## the gas-phase dissociation SiMe2(OSiH3)⁺ → SiMe(OSiH3)⁺ + CH3
ωB97M-V//ωB97X-D3(BJ) results
remark: not checked against measurements
dissociation energy at 0 K: 4.18 eV

## amorphous Ta₂O₅ surface with an OH density of 4.7 nm⁻², reaction O-H* + HfCp(OMe)3 → O-Hf(OMe)3* + CpH (HfCp(OMe)3 = (cyclopentadienyl)trimethoxohafnium), cell footprint 1.27 nm², gas pressure set to 10 Pa
transition-state theory on HSE06-D3(BJ)//r2SCAN+rVV10 results
remark: r2SCAN+rVV10 missed its lab check on sticking probabilities; includes a rearrangement of the surface; one patch of a glass that a learned potential made; the slab has a lower form; with estimated vibrations
base-10 logarithm of the unimolecular rate constant from the adsorbed state in s⁻¹ at 250 °C: 3.5

## OH-terminated amorphous InGaZnO₄ (6.9 OH nm⁻²), surface In atom (bonded to 4 O, and to 2 F of the adsorbate; 1.3 Å below the adsorbate-free surface's top heavy atom) beside intact adsorbed MoF6, at a coverage of 0.86/nm²
HSE06 ΔSCF on r2SCAN+rVV10 geometries results
remark: its lab check passed, but had no case like this; one small patch, and a learned potential made the glass; the surface is metastable, as it has a lower form; its calibration, in a metal, may not carry over; at best metastable, as a reacted form is lower; a bond of the surface opens
In 3d5/2 XPS binding energy referred to the vacuum level of the surface before adsorption and calibrated to a single measured peak: 449.84 eV

## alpha-quartz silica (space group P3₂21), Au-for-Si substitution (AuSi), charge -2, spin 1/2, about C1 symmetry, nucleus: O with 1 Si at 1.56 Å and 1 Au at 2.22 Å, 2.22 Å from the atom with the most spin
r2SCAN on HSE06 geometries results
remark: in a test radical the isotropic part was over 25% off the all-electron value
isotropic hyperfine parameter a for ¹⁷O: -89.9 MHz
¹⁷O axial hyperfine parameter b with A∥ = a + 2b: -27.1 MHz

## CHCHCC* → CHCC* + CH* on Ru(101̄5)
RPBE//rev-vdW-DF2 results
remark: not checked against measurements
ΔE_rxn (species adsorbed separately): -0.13 eV

## dissociation of adsorbed cyclo[C(CHCH₃)CHCHCHCHCH] into cyclo[C(CHCH₂)CHCHCHCHCH]* and H* on Mo(321)
harmonic transition-state theory on rev-vdW-DF2 results
remark: this method missed its lab check on barriers
base-10 logarithm of the forward reaction rate constant in s⁻¹ at 200 °C: 10.1
base-10 logarithm of the forward reaction rate constant in s⁻¹ at 300 °C: 10.5
base-10 logarithm of the forward reaction rate constant in s⁻¹ at 400 °C: 10.9
300 °C reverse rate constant per site at unit coverages, log10(k/s⁻¹): 5.7

## rutile GeO2 (space group P42/mnm), Cu on Ge's site, charge -1, spin 1, about D2h symmetry, nucleus: O with 2 Ge at 1.84 to 1.86 Å and 1 Cu at 1.94 Å, 1.94 Å from the atom with the most spin, mean of 4 alike
r2SCAN on HSE06 geometries results
remark: in a test radical the isotropic part was over 25% off the all-electron value
isotropic hyperfine parameter a for ¹⁷O: -34.7 MHz
¹⁷O axial hyperfine parameter b with A∥ = a + 2b: -12.6 MHz

## bare W(110), reaction SiH(NMe2)3 → Si(NMe2)3* + H* (SiH(NMe2)3 = tris(dimethylamino)silane), 1.13 nm² cell
r2SCAN+rVV10 results
remark: not checked against measurements
E(adsorbed products) − E(separated reactants): -3.76 eV

## the aqueous cleavage of the Mo-O bond of MoO2(OH)-OMoO2OH (a cluster model of MoO3) by HCl, 3 further explicit waters, etchant at 1 mol/L, its parts already together, a path on which the metal first binds the new group
LC-ωPBE-D3(BJ)/SMD//B3LYP-D4 results
remark: this method missed its lab check; the change with temperature is unreliable; the metal has fewer neighbors than in many solids, so may react far more easily than its film; the metal may hold too few waters; ωB97M-V's barriers on metals are below measured ones; forms with a further bridge, which can be much lower, were left out
log10 of the Eyring rate constant per bond (s⁻¹) at 80 °C and 1 M preassociated etchant: -0.5

## aqueous cleavage of the Zn-O bond of Zn(OH)(H2O)2-OSn(OH)3 (a cluster model of an oxide of In, Ga, Zn or Sn, such as IGZO or ITO) by oxalic acid, extra explicit waters: 3, etchant: 1 M, path: new group binds to the metal first
ωB97M-V/SMD//B3LYP-D4 results
remark: this method missed its lab check; the change with temperature is unreliable; the vibrations don't confirm a saddle; the metal has fewer neighbors than in many solids, so may react far more easily than its film; the metal may hold too few waters; ωB97M-V's barriers on metals are below measured ones; forms with a further bridge, which can be much lower, were left out
Gibbs energy of activation at 80 °C taken as the largest increase from the reactants or any preceding minimum: 51.0 kJ mol⁻¹
log10 of the pseudo-first-order Eyring rate constant per bond in s⁻¹ at 80 °C and 1 mol/L etchant: 5.3

## amorphous In-Ga-Zn oxide (In:Ga:Zn = 2:1:2), O atom (bonded to 3 In and 1 Ga; 3.43 Å from the defect) at an O vacancy (charge +2; the missing O was bonded to 1 In and 2 Ga; nearest metals Ga at 2.6 Å, In at 2.7 Å, Ga at 2.8 Å, Zn at 3.3 Å and Ga at 3.3 Å)
LAK on r2SCAN geometries results
remark: such values missed their lab check; a learned potential made the glass
oxygen-17 quadrupolar coupling C_Q: -4.04 MHz

## hcp Co (space group P63/mmc), Ru migration by the vacancy mechanism, path: the lowest for long-range travel, on Co's site, paired with a vacancy of Co
RPBE results
activation energy for migration: 0.83 eV

## Hf₀.₅Zr₀.₅O₂ with the monoclinic P21/c structure and 18.8% cationic substitution by Sn, zero pressure, one Hf₁₃Zr₁₃Sn₆O₆₄ SQS
DFT (LDA) results
remark: not checked against measurements
ΔE vs. Pca2_1: -28.4 meV per formula unit

## ruthenium aluminide (space group Pm3̄m), vacancy-assisted W migration, Al-site substitutional–vacancy pair, vacancy also on the Al site
RPBE on r2SCAN geometries results
remark: not checked against measurements; the vacancy wasn't relaxed in its final electronic state
Eb(solute–vacancy), with Eb > 0 for attraction: -0.06 eV

## amorphous Al2O3 with 7.2 OH per nm², surface O atom (bonded to 3 Al; accepting an H bond from O; 2.9 Å below the adsorbate-free surface's top heavy atom) beside intact adsorbed SiCl2, coverage 0.90 per nm²
HSE06 ΔSCF on r2SCAN+rVV10 geometries results
remark: its lab check passed, but had no case like this; one small patch, and a learned potential made the glass; the surface is metastable, as it has a lower form; at best metastable, as a reacted form is lower; a bond of the surface opens
O 1s XPS binding energy referred to the vacuum level of the surface before adsorption and calibrated to a single measured peak: 535.89 eV
O 1s relative binding energy (substrate line set to zero): -0.10 eV

## LaNiPO (space group P4/nmm), r2SCAN-relaxed structure
DFT-PBEsol results
average carrier speed at the Fermi level: 5.23 ×10⁵ m/s

## the reaction cyclo[CH(O)CHCHCHCHCHCHCH]* + O* → cyclo[C(O)CHCHCHCHCHCHCH]* + OH* on Cu(111)
r2SCAN+rVV10//rev-vdW-DF2 results
remark: the same calculation in rev-vdW-DF2 missed its lab check
ΔE‡ from the separately adsorbed reactants: 1.35 eV

## (110) face of silicon capped with chlorine atoms, reaction GeH4(g) + Cl* → GeH3* + HCl(g) (exchange with a surface group; the two bonds swap partners) at a surface Si atom, 1.25 nm² surface cell
ωB97M-V//r2SCAN+rVV10 results
remark: not checked against measurements; includes the strain of a crowded layer
energy barrier measured from the adsorbed state: 3.70 eV
transition-state energy relative to the separated reactants: 3.50 eV
Eb,rev referenced to the adsorbed products: 0.72 eV

## otherwise H-covered Ge(110), reaction AsCl3(g) → AsCl2* + Cl* (dissociative adsorption) at two bonded surface atoms (bare Ge and bare Ge), 1.36 nm² cell
rev-vdW-DF2//r2SCAN+rVV10 results
remark: not checked against measurements
adsorption energy before reaction (negative if bound): -0.48 eV
overall reaction energy, from the separated reactants to the product: -1.74 eV

## polar orthorhombic (Pca21) Hf₀.₅Zr₀.₅O₂ with Y on 3.12% of the cation sites and H on 1.56% of the anion sites, stress-free, one Zr₁₆Hf₁₅YO₆₃H SQS, monodomain, 1 = long axis, 3 = polarization direction with fluorite as the nonpolar reference
DFT-r2SCAN results
remark: not checked against measurements
C11: 364 GPa
C22: 396 GPa
C33: 390 GPa
C23: 129 GPa
C13: 107 GPa
C12: 140 GPa

## a single Zn adatom on bare GaN(10-10)
r2SCAN+rVV10 results
shortest distance to an N atom at the transition state of the lowest-barrier hop: 2.82 angstrom
saddle-point height over the outermost atom of the clean surface, lowest-energy hopping path: 1.76 angstrom
q_Bader at the saddle point of the easiest hop: 0.13 e
unsigned Hirshfeld spin moment of the adatom in the transition state for the easiest hop: 0.00 Bohr magnetons

## Y₂MgCu₂ (space group P4/mbm), r2SCAN-relaxed structure
DFT-HSE06 results
ballistic conductance per unit area across the (001) plane: 0.601 ×10¹⁵ S/m²
ballistic conductance per unit area across the (100) plane: 0.611 ×10¹⁵ S/m²
ballistic conductance per unit area across the (110) plane: 0.602 ×10¹⁵ S/m²
ballistic conductance per unit area across the (101) plane: 0.656 ×10¹⁵ S/m²
ballistic conductance per unit area across the (111) plane: 0.664 ×10¹⁵ S/m²

## SiH* → H* + Si* on Si-terminated IrSi(011) (b < a < c setting)
optB88-vdW//rev-vdW-DF2 results
remark: the same calculation in rev-vdW-DF2 missed its lab check; no saddle, as the path falls straight to the products
E_max(proposed path) − E(adsorbed reactant): 0.32 eV

## zinc-blende gallium phosphide (space group F4̄3m), F-for-P substitution (FP), q = 0, F displaced into an interstitial–vacancy-like geometry, n_def = 1 × 10²⁰ cm⁻³
r2SCAN + T-matrix and Boltzmann transport results
remark: this method missed its lab check
⟨τph-def⁻¹⟩ at 0.5 THz (IFC perturbation only): 0.041 ns⁻¹
⟨τph-def⁻¹⟩ at 1 THz (IFC perturbation only): 0.81 ns⁻¹
⟨τph-def⁻¹⟩ at 1.5 THz (IFC perturbation only): 6.8 ns⁻¹
⟨τph-def⁻¹⟩ at 2 THz (IFC perturbation only): 68 ns⁻¹
⟨τph-def⁻¹⟩ at 3 THz (IFC perturbation only): 74 ns⁻¹